DFT results

HSE06 hybrid DFT gives the (001) surface of SrTiF6 (space group Fm-3m) (12.8 Å film) an E_vac − E_CBM of 3.66 eV. rMS-RPBEl predicts that RbSrCl2Br (101) (space group P4/mbm) (7.0 Å film) (remark: doubtful: the cells may differ in a second way, such as a distortion that only some of them made, so their differences needn't come from the stated change) has an E_vac − E_CBM of 1.07 eV. Experiment gives SnS2 (P-3m1) an electron affinity of 4.16 eV (single crystal, 300 K, slight surface contamination, possible band bending, XPS and IPES). DFT-LDA predicts that a freestanding sheet of SnS2 (space group R-3m) (2 layers) has an E_vac − E_CBM of 5.53 eV. r2SCAN meta-GGA gives the neutral hydrogen vacancy (site 4 of 4) in a sheet of CuC3NH4I (40-atom cell) an E_vac − E_CBM of 4.18 eV. r2SCAN+D3(BJ) gives a freestanding sheet of MgSn4ZnO6 (space group Cm) (1 layer) (remark: doubtful) an E_vac − E_CBM of 2.59 eV. HISS predicts that the (010) surface of RbCl2F (space group Cm) (11.5 Å film) has an E_vac − E_CBM of 2.58 eV. r2SCAN+D4 predicts that the (010) surface of AgCdAlTe3 (space group Cm) (11.1 Å film) has an E_vac − E_CBM of 3.64 eV. HSE06+D3 gives a freestanding sheet of AsSe2 (space group C2/m) (3 layers) an E_vac − E_CBM of 3.92 eV. HSE06 hybrid DFT gives La2FeAlO6 (100) (space group I4/m) (8.1 Å film) (remark: not the ground state) an E_vac − E_CBM of 3.15 eV. DFT-LDA gives NaCa3Bi2H (100) (space group Immm) (9.2 Å film) an E_vac − E_CBM of 2.81 eV. r2SCAN meta-GGA gives GaAl2As3 (100) (space group Pmn21) (12.1 Å film) an E_vac − E_CBM of 4.12 eV. r2SCAN+SOC gives β-CsBiS2 (001) (10.8 Å film) an E_vac − E_CBM of 2.62 eV.